At the r2SCAN+rVV10 level, initially unpassivated, dimerized silicon (100) in the buckled p(2×2) structure, after adsorbing 3.4 nitrogen atoms per nm² (cell area 1.18 nm²) (remark: a rebuilt layer, which a real surface needn't reach; this method missed its lab check on level shifts) shows an E$_{HOMO}$ of the slab's top half (vs. vacuum level) of -5.08 eV and a conduction band edge of the slab's upper half on the absolute (vacuum) scale of -4.40 eV.